Crystal; System; Functional; Remark; Passivation reaction energy (negative if exothermic) exchanging atoms with α-rhombohedral B and Si (Fermi level at mid-gap of Si) [eV]
Si dangling bond (backed by three O) with B in place of the Si near the interface of SiO2 on Si(110); 4.3 Å deep in a-SiO₂, measured from interface 2; DFT-HSE06; "one site in one model; not checked against measurements"; -1.52